{"formula": "clean C54-type TiSi2(001) in comparison with amorphous SiO2 at a surface OH concentration of 4.1 per nm²", "case": "initial uptake of MoCl5 after the inhibitor aniline (100 Pa; a full layer wherever it stays), precursor partial pressure 10 Pa", "xc": "transition-state theory on r2SCAN+rVV10 (no better than guessing on published processes)", "remark": "this method missed its lab check on sticking probabilities; first steps on ideal surfaces, not a film's selectivity; one patch of a glass that a learned potential made; the limits are for a further step that takes 1 s or no time; the slab has a lower form; this approach missed its lab check on selectivity; uptake on SiO2 may be too low; uptake on TiSi2(001) is rough", "lower limit of log10(uptake rate on TiSi2(001) / uptake rate on SiO2) at 250 °C": -19.1, "lower limit of log10(uptake rate on TiSi2(001) / uptake rate on SiO2) at 400 °C": -15.2, "lower limit of log10(uptake rate on TiSi2(001) / uptake rate on SiO2) at 550 °C": -14.5, "log10 of the TiSi2(001)/SiO2 uptake rate ratio, upper limit, at 250 °C": -12.3, "log10 of the TiSi2(001)/SiO2 uptake rate ratio, upper limit, at 400 °C": -9.6, "log10 of the TiSi2(001)/SiO2 uptake rate ratio, upper limit, at 550 °C": -7.8}